First-principles data

Q: What does DFT-r2SCAN give for the In_Ir^× defect in monoclinic IrInO4 (P2_1/c, no. 14) (vs. pure elements, 24 atoms/cell)?
A: The formation energy is -0.44 eV.

Q: What does DFT-PBEsol give for the Ga_Ge^× defect in rhombohedral Y8GaGe3Te4 (R-3m, no. 166) (vs. pure elements, 32 atoms/cell)?
A: The formation energy is 1.15 eV.

Q: What does MACE-MPA-0 (machine-learned potential) give for the Sb_Al^× defect (next to 4 Sb) in monoclinic Ga2Al4AsSb5 (C2, no. 5) (vs. pure elements, 36 atoms/cell)?
A: The formation energy is 1.11 eV.

Task: estimate the rVV10 result for the Cu_i^× defect in monoclinic Bi3SbSTe5 (Cm, no. 8) (vs. pure elements, 30 atoms/cell).
Answer: formation energy 1.07 eV